Within WC, rock-salt AgBr (Fm-3m) (-0.5% biaxial strain in the (111) plane) (remark: doubtful) is found to have a hole effective mass (harmonic mean over directions) of 0.490 m_0. In the lab, unstrained AgBr (Fm-3m) shows a hole mass of 0.79 m_e (single crystal, polaron mass; one of two values from band anisotropy, cyclotron resonance).
HfGeSi₄N₈ (R3m) (-3% biaxial strain in the (10-10) plane, other dimensions held) was studied in optB88-vdW, where its hole effective mass (harmonic mean over directions) equals 0.754 m_0.
vacancy-ordered double perovskite Cs₂SnCl₆ was studied in optB88-vdW (remark: doubtful), where its hole effective mass (harmonic mean over directions) equals 1.618 m_0.
SiSn (R3m) (-3% biaxial strain in the (0001) plane) was studied in GGA-PBEsol (remark: doubtful: the gap is so narrow that the bands may be inverted), where its hole effective mass (harmonic mean over directions) equals 0.122 m_0.
GeC3O8 (C2) (+4.5% biaxial strain in the (001) plane) was studied in r2SCAN meta-GGA, where its hole effective mass (harmonic mean over directions) equals 2.059 m_0, its energy relative to the unstrained structure equals 18.00 meV per atom and its average in-plane normal stress (+ tensile, − compressive) equals 7.189 GPa.
Within WC, Ba2TiPbO6 (P4/mmm) is found to have a hole effective mass (harmonic mean over directions) of 1.226 m_0.
Within DFT-LDA, ScAlN₂ (R3̄m) is found to have a hole effective mass (harmonic mean over directions) of 0.488 m_0.
Within optB88-vdW, CdSnO₂ (P4/nmm) (at 1 GPa) is found to have a hole effective mass (harmonic mean over directions) of 0.851 m_0.